Computed values

* MnFeHfSi2 (I-4m2, #119): PBEsol volume 13.6 Å³/atom
* CdIn4As4Se (R3m, #160): vdW-DF2 theoretical gap between filled and empty levels 0.000 eV
* Sr2Pd3ZnAl2Ga2 (I212121, #24): HSE06 energy of formation -0.69 eV/atom
* TaNi3 (Pm-3n, #223), neutral tantalum on the nickel site (Ta_{Ni}), periodic cell with 32 atoms: r2SCAN mean outward shift of the defect site's first shell of neighbours 0.007 Å, largest shift of a host atom 0.164 Å
* Ti5AlSn2 (I4/mcm): PBEsol density of states within about 0.4 eV of the Fermi level 1.138 states/eV per atom
* NiCu2Al (R3m), (11-20) surface, 3.9 Å film: HSE06 theoretical band gap 0.00 eV
* Ba2Hf2ZrO8 (C2/m): r2SCAN energy of formation -3.65 eV/atom
* La4YSe5 (I4/m, #87): LDA density of states within about 0.2 eV of the Fermi level 0.491 states/eV per atom
* In2Al2NAs3 (Amm2, #38), indium-site cadmium (Cd_{In}) (next to 2 As and 2 N), 12.5% Cd doping: PBEsol density of states within about 0.4 eV of the Fermi level 0.254 states/eV per atom
* MgFeIr2 (110) surface (Fm-3m, #225), t_film = 8.5 Å: HSE06 (remark: doubtful) work function 4.33 eV
* CsV2S2O (P4/mmm, #123), vanadium-site manganese (Mn_{V}), site fraction 1/8: PBEsol+DMFT largest lasting moment of a d shell in the paramagnet 4.452 μB, largest instantaneous moment of a d shell 4.508 μB
* Hf2FeIr (P4/mmm, #123), neutral iron on the iridium site (Fe_{Ir}), periodic cell with 32 atoms: MS-PBEl (remark: doubtful) net spin moment of the cell 6.997 μB
* NbRh, (101) film, about 11 Å thick, with Ta for the outermost Nb: optB86b-vdW work function 4.67 eV
* PdNiGe (P4/nmm, #129), palladium-site antimony (Sb_{Pd}), site fraction 1/8: LAK density of states within about 0.4 eV of the Fermi level 0.380 states/eV per atom
* Mg4YAg (Pmma, #51): r2SCAN density of states within about 0.4 eV of the Fermi level 0.463 states/eV per atom
* Hf3SSe2Te3 (R3, #146), sheet, 1L: r²SCAN+D3(BJ) energy of formation -1.23 eV/atom